compound & space group & system & functional & result \\
\hline
CdZn7O8 & Cm & - & r2SCAN & V/N 12.3 Å^3/atom \\
Dy2AuZn16 & R3m & (0001) surface & r2SCAN & surface formation energy 1.15 J m-2 \\
YRhGe & Pnma & (101) surface & RPBE & RPBE ΔE$_{ads}$(*O) -1.555 eV \\
BaLa2Se4 & I-42d & neutral La vacancy, La-rich & r2SCAN+rVV10 & E$_f$ 8.13 eV \\
Ir1 Nb1 & Pmma, no. 51 & (100) facet & r2SCAN & E$_{vac}$ − E$_F$ 4.23 eV \\
CrIr3 & Pm-3m & - & r2SCAN & rms group velocity of electrons at the Fermi energy 6.55 10⁵ m/s; ω$_p$ (E ∥ a) 7.48 eV; plasma frequency along the b axis 7.48 eV; plasma frequency ω$_p$ along c 7.48 eV \\
Na5 O10 P3 & C2/c, no. 15 & - & r2SCAN+rVV10 & theoretical minimum vertical gap between the valence and conduction bands 5.59 eV \\
Fe5 Ir4 & I4/mmm, no. 139 & (100) facet & r2SCAN & surface formation energy 2.39 J m-2 \\
Zr2Be2In & P4/mbm & (301) surface & r2SCAN & surface formation energy 2.03 J m-2 \\
Cu3 Li2 Si1 & R$\bar{3}$m, no. 166 & - & r2SCAN & density ρ 4.88 g/cc; decomposition energy (negative if stable) -7 meV per atom; atomization energy per atom 3.45 eV per atom; D(E$_F$) 0.36 per eV per atom \\
Al4 Cu15 Ge1 & P4/mmm, no. 123 & - & r2SCAN, from the Fermi surface & mean plasma frequency 7.49 eV \\
Cu1 Gd1 O3 & R$\bar{3}$c, no. 167 & - & r2SCAN+U & density ρ 8.21 g/cc; decomposition energy (negative if stable) 85 meV per atom \\
Zn1 Zr2 & I4/mmm, no. 139 & (001) facet & r2SCAN & E$_{vac}$ − E$_F$ 4.05 eV \\
O6 Sn3 W1 & C2/c, no. 15 & - & r2SCAN+U & shear modulus 17 GPa; Young's modulus 43 GPa \\
YBi16Sc15O48 & R3 & - & r2SCAN with spin-orbit coupling & r2SCAN spin splitting at the valence band maximum 0.000 meV; VBM k-linear spin-splitting strength (r2SCAN+SOC) 0.03 eV Å; Rashba-like share of the spin pattern at the top of the valence band (r2SCAN meta-GGA) 0.00 %; CBM spin splitting (r2SCAN) 55 meV; r2SCAN k-linear spin-splitting coefficient at the CBM 0.11 eV Å \\
La1 Mg3 Ru1 & P2$_1$/m, no. 11 & - & r2SCAN & density ρ 4.47 g/cc; decomposition energy (negative if stable) 37 meV per atom; atomization energy per atom 3.22 eV per atom; D(E$_F$) 0.58 per eV per atom \\